Computed values

We ran DD-r²SCAN + one-dimensional multiphonon theory with HSE06 coupling on a tin–hydrogen defect pair (Sn$_{\mathrm{Ga}}$–H$_{\mathrm{i}}$) in gallium nitride (net spin 1 μB at charge +1 and 0 μB at charge 0, in a metastable form at charge +1) (remark: one charge is never the lowest (negative U); such values missed their lab check badly, and real capture can be far faster) and found that its hole trapping cross-section at 300 K, direct multiphonon mechanism, trap charge 0 before capture is 7.9e-17 cm².
We ran HISS + one-dimensional multiphonon theory with HSE06 coupling on interstitial B in α-quartz SiO2 [P3221] (net spin 0 μB at charge -1 and 1 μB at charge -2, in a metastable form at charge -2) (remark: the repulsion is overstated; such values missed their lab check badly, and real capture can be far faster) and found that its direct nonradiative multiphonon electron capture cross section at T = 300 K, initial charge state -1 is 2.4e-22 cm².
When a zirconium substitutional on aluminum (Zr$_{\mathrm{Al}}$) in α-alumina [R$\bar{3}$c, no. 167] (net spin 1 μB at charge 0 and 2 μB at charge -1) is calculated with HISS + one-dimensional multiphonon theory with HSE06 coupling (remark: depends on where the coupling is taken; such values missed their lab check badly, and real capture can be far faster), the direct nonradiative multiphonon electron capture cross section at T = 300 K, initial charge state 0 is 5.6e-16 cm².
When an aluminum–vacancy defect pair (Al$_{\mathrm{Hf}}$–V$_{\mathrm{O}}$) in monoclinic hafnium oxide [P2$_{1}$/c, no. 14] (on the O site with 4 Hf neighbours at a mean 2.20 Å, net spin 1 μB at charge 0 and 0 μB at charge -1, in a metastable form at charge 0) is calculated with r²SCAN + one-dimensional multiphonon theory with HSE06 coupling (remark: such values missed their lab check badly, and real capture can be far faster), the direct nonradiative multiphonon electron capture cross section at T = 300 K, initial charge state 0 is 9.5e-16 cm².
When nitrogen on a lattice site (N$_{\mathrm{C}}$) in carbon [Fd$\bar{3}$m, no. 227] (net spin 1 μB at charge 0 and 0 μB at charge -1) is calculated with DD-r²SCAN + one-dimensional multiphonon theory with HSE06 coupling (remark: from an extrapolated curve; such values missed their lab check badly, and real capture can be far faster), the direct nonradiative multiphonon electron capture cross section at T = 300 K, initial charge state 0 is 2.1e-16 cm².
When an yttrium substitutional on germanium (Y$_{\mathrm{Ge}}$) in rutile germanium dioxide [P4$_{2}$/mnm, no. 136] (net spin 2 μB at charge +1 and 1 μB at charge 0) is calculated with HISS + one-dimensional multiphonon theory with HSE06 coupling (remark: such values missed their lab check badly, and real capture can be far faster), the hole trapping cross-section at 300 K, direct multiphonon mechanism, trap charge 0 before capture is 1.2e-15 cm².
We ran r²SCAN + one-dimensional multiphonon theory with HSE06 coupling on Ag on In's site in bixbyite In2O3 [Ia-3] (on the In site with 6 O neighbours at a mean 2.18 Å, net spin 1 μB at charge +1 and 0 μB at charge 0, in a metastable form at charge 0) (remark: a lower electronic state was found; from an extrapolated curve; other routes probably dominate; such values missed their lab check badly, and real capture can be far faster) and found that its direct nonradiative multiphonon electron capture cross section at T = 300 K, initial charge state +1 is 3e-15 cm².
We ran HSE06 + one-dimensional multiphonon theory on a carbon–carbon defect pair (C$_{\mathrm{Si}}$–C$_{\mathrm{Si}}$) in beta-silicon nitride (net spin 0 μB at charge 0 and 1 μB at charge -1, in a metastable form at charge 0) (remark: one charge is never the lowest (negative U); the pair isn't bound at some charges; other routes probably dominate; such values missed their lab check badly, and real capture can be far faster) and found that its direct nonradiative multiphonon electron capture cross section at T = 300 K, initial charge state 0 is 8.5e-22 cm², its direct nonradiative multiphonon electron capture cross section at T = 150 K, initial charge state 0 is 8.9e-22 cm², its direct nonradiative multiphonon electron capture cross section at T = 450 K, initial charge state 0 is 1.4e-21 cm², its electron capture coefficient C$_{n}$ at 300 K by direct multiphonon capture, initial charge state 0 is 1.2e-14 cm³/s, its activation energy of the electron capture cross-section near 300 K, charge state 0 is 0.02 eV and its hole trapping cross-section at 300 K, direct multiphonon mechanism, trap charge -1 before capture is 1.9e-20 cm².
When a platinum substitutional on zirconium (Pt$_{\mathrm{Zr}}$) in monoclinic zirconia [P2$_{1}$/c, no. 14] (net spin 1 μB at charge +1 and 0 μB at charge 0) is calculated with DD-r²SCAN + one-dimensional multiphonon theory with HSE06 coupling (remark: the host also self-traps holes; from an extrapolated curve; near or past the s-wave limit, so it only shows fast capture; such values missed their lab check badly, and real capture can be far faster), the hole trapping cross-section at 300 K, direct multiphonon mechanism, trap charge 0 before capture is 1.2e-14 cm².
We ran HISS + one-dimensional multiphonon theory with HSE06 coupling on a carbon–hydrogen defect pair (C$_{\mathrm{i}}$–H$_{\mathrm{i}}$) in 4H-silicon carbide (net spin 0 μB at charge +1 and 1 μB at charge 0) (remark: depends on where the coupling is taken; such values missed their lab check badly, and real capture can be far faster) and found that its hole trapping cross-section at 300 K, direct multiphonon mechanism, trap charge 0 before capture is 1.5e-19 cm².
When a nitrogen substitutional on oxygen (N$_{\mathrm{O}}$) in cubic yttrium oxide [Ia$\bar{3}$, no. 206] (net spin 1 μB at charge +2 and 0 μB at charge +1) is calculated with HISS + one-dimensional multiphonon theory with HSE06 coupling (remark: one charge is never the lowest (negative U); the spin is unsure; the host also self-traps holes; such values missed their lab check badly, and real capture can be far faster), the hole trapping cross-section at 300 K, direct multiphonon mechanism, trap charge +1 before capture is 1e-22 cm².
When a bismuth–nitrogen defect pair (Bi$_{\mathrm{Si}}$–N$_{\mathrm{i}}$) in silicon (net spin 0 μB at charge +2 and 1 μB at charge +1) is calculated with DD-r²SCAN + one-dimensional multiphonon theory with HSE06 coupling (remark: such values missed their lab check badly, and real capture can be far faster), the hole trapping cross-section at 300 K, direct multiphonon mechanism, trap charge +1 before capture is 7.3e-17 cm².
We ran r²SCAN + one-dimensional multiphonon theory with HSE06 coupling on W on Hf's site next to interstitial H in HfZrO4 [Pc] (net spin 2 μB at charge -1 and 1 μB at charge -2, in a metastable form at charge -2) (remark: such values missed their lab check badly, and real capture can be far faster) and found that its direct nonradiative multiphonon electron capture cross section at T = 300 K, initial charge state -1 is 2.2e-17 cm².
We ran HSE06 + one-dimensional multiphonon theory on a calcium–vacancy defect pair (Ca$_{\mathrm{Ga}}$–V$_{\mathrm{O}}$) in monoclinic gallium oxide (on the Ga site with 6 O neighbours at a mean 2.00 Å and the O site with 3 Ga neighbours at a mean 1.87 Å, net spin 1 μB at charge 0 and 0 μB at charge -1, in a metastable form at charge 0) (remark: one charge is never the lowest (negative U); the host also self-traps holes; other routes probably dominate; such values missed their lab check badly, and real capture can be far faster) and found that its hole trapping cross-section at 300 K, direct multiphonon mechanism, trap charge -1 before capture is 1.5e-16 cm², its hole trapping cross-section at 150 K, direct multiphonon mechanism, trap charge -1 before capture is 1e-16 cm², its hole trapping cross-section at 450 K, direct multiphonon mechanism, trap charge -1 before capture is 2.8e-16 cm², its hole capture coefficient C$_{p}$ at 300 K by direct multiphonon capture, initial charge state -1 is 9.2e-10 cm³/s and its thermal activation energy of σ$_{p}$ near 300 K, hole capture by the defect in charge state -1 is 0.03 eV.
We ran r²SCAN + one-dimensional multiphonon theory with HSE06 coupling on a magnesium substitutional on aluminum (Mg$_{\mathrm{Al}}$) in aluminum nitride (net spin 1 μB at charge 0 and 0 μB at charge -1) (remark: from an extrapolated curve; near or past the s-wave limit, so it only shows fast capture; such values missed their lab check badly, and real capture can be far faster) and found that its hole trapping cross-section at 300 K, direct multiphonon mechanism, trap charge -1 before capture is 8.5e-13 cm².
We ran HSE06 + one-dimensional multiphonon theory on a sulfur–vacancy defect pair (S$_{\mathrm{As}}$–V$_{\mathrm{Ga}}$) in gallium arsenide (net spin 1 μB at charge -1 and 0 μB at charge -2) (remark: from an extrapolated curve; other routes probably dominate; such values missed their lab check badly, and real capture can be far faster) and found that its hole trapping cross-section at 300 K, direct multiphonon mechanism, trap charge -2 before capture is 1.3e-16 cm², its hole trapping cross-section at 150 K, direct multiphonon mechanism, trap charge -2 before capture is 3.1e-18 cm², its hole trapping cross-section at 450 K, direct multiphonon mechanism, trap charge -2 before capture is 1.1e-15 cm², its hole capture coefficient C$_{p}$ at 300 K by direct multiphonon capture, initial charge state -2 is 2e-09 cm³/s and its thermal activation energy of σ$_{p}$ near 300 K, hole capture by the defect in charge state -2 is 0.14 eV.
We ran r²SCAN + one-dimensional multiphonon theory with HSE06 coupling on an osmium substitutional on gallium (Os$_{\mathrm{Ga}}$) in gallium phosphide (net spin 2 μB at charge -1 and 3 μB at charge -2) (remark: the spin is unsure; such values missed their lab check badly, and real capture can be far faster) and found that its direct nonradiative multiphonon electron capture cross section at T = 300 K, initial charge state -1 is 9.7e-17 cm².
When an iridium substitutional on tin (Ir$_{\mathrm{Sn}}$) in rutile tin dioxide [P4$_{2}$/mnm, no. 136] (net spin 1 μB at charge +2 and 2 μB at charge +1) is calculated with r²SCAN + one-dimensional multiphonon theory with HSE06 coupling (remark: one charge would lose its carrier to a band; depends on where the coupling is taken; such values missed their lab check badly, and real capture can be far faster), the hole trapping cross-section at 300 K, direct multiphonon mechanism, trap charge +1 before capture is 1.3e-24 cm².
We ran HSE06 + one-dimensional multiphonon theory on a copper substitutional on titanium (Cu$_{\mathrm{Ti}}$) in rutile titanium dioxide [P4$_{2}$/mnm, no. 136] (net spin 2 μB at charge -1 and 1 μB at charge -2) (remark: depends on the cell's size; the host also self-traps holes; other routes probably dominate; such values missed their lab check badly, and real capture can be far faster) and found that its hole trapping cross-section at 300 K, direct multiphonon mechanism, trap charge -2 before capture is 3.2e-17 cm², its hole trapping cross-section at 150 K, direct multiphonon mechanism, trap charge -2 before capture is 5.9e-17 cm², its hole trapping cross-section at 450 K, direct multiphonon mechanism, trap charge -2 before capture is 2.2e-17 cm², its hole capture coefficient C$_{p}$ at 300 K by direct multiphonon capture, initial charge state -2 is 2.3e-10 cm³/s and its thermal activation energy of σ$_{p}$ near 300 K, hole capture by the defect in charge state -2 is -0.02 eV.
We ran HSE06 + one-dimensional multiphonon theory on a vacancy on the magnesium sublattice (V$_{\mathrm{Mg}}$) in magnesium oxide (net spin 3 μB at charge +1 and 2 μB at charge 0) (remark: the carrier changes its orbital on the way; from an extrapolated curve; such values missed their lab check badly, and real capture can be far faster) and found that its hole trapping cross-section at 300 K, direct multiphonon mechanism, trap charge 0 before capture is 1.7e-16 cm², its hole trapping cross-section at 150 K, direct multiphonon mechanism, trap charge 0 before capture is 1.8e-16 cm², its hole trapping cross-section at 450 K, direct multiphonon mechanism, trap charge 0 before capture is 2.1e-16 cm², its hole capture coefficient C$_{p}$ at 300 K by direct multiphonon capture, initial charge state 0 is 1.3e-09 cm³/s and its thermal activation energy of σ$_{p}$ near 300 K, hole capture by the defect in charge state 0 is 0.01 eV.
When a gold substitutional on zinc (Au$_{\mathrm{Zn}}$) in zinc oxide (net spin 1 μB at charge +2 and 0 μB at charge +1) is calculated with DD-r²SCAN + one-dimensional multiphonon theory with HSE06 coupling (remark: such values missed their lab check badly, and real capture can be far faster), the hole trapping cross-section at 300 K, direct multiphonon mechanism, trap charge +1 before capture is 1.4e-17 cm².